DFT results

[ωB97X-D3(BJ)] the transition state of the gas-phase protolysis TaH3Cp2 + HCl → TaH2Cp2Cl + H2, singlet path: r_H–H (bond being formed) = 0.78 Å, Mayer BO (H-H, forming) = 0.81
[ωB97X-D3(BJ)] TS of the protolysis SiHCl2OCH3(g) + CH3OH(g) → SiCl2(OCH3)2(g) + H2(g), singlet pathway: r_H–H (bond being formed) = 1.11 Å, Mayer BO (H-H, forming) = 0.37
[ωB97X-D3(BJ)] transition state of the gas-phase protolysis TaH2Cp2Cl + HCl → TaHCp2Cl2 + H2, singlet pathway: r_H–H (bond being formed) = 0.83 Å, Mayer BO (H-H, forming) = 0.60
[ωB97X-D3(BJ)] transition state of the gas-phase protolysis SiH(N(CH3)2)3 + N2H4 → Si(N(CH3)2)3(NHNH2) + H2, singlet pathway: r_H–H (bond being formed) = 1.15 Å, Mayer BO (H-H, forming) = 0.41